DFT results

Compound & Space group & Case & Functional & Result \\
\hline
GaP containing 8×10¹⁶ beryllium atoms/cm³ at a strain of +0.6% & - & - & VASP (PBEsol) & E_B 43.0 meV; ⟨r²⟩^(1/2) 2.59 nm; freeze-out temperature T_f 156 K \\
Zn2P2SeS5 & No. 11 & - & HSE06+D3 & energy relative to competing phases 5 meV atom⁻¹ \\
Pt2HgIn & No. 139 & (103) face & PBE & specific surface energy 0.5 J/m2 \\
Ba2CuNiN2 & Pmmm & (010) surface, no spin & r2SCAN & E_vac − E_F 2.0 eV \\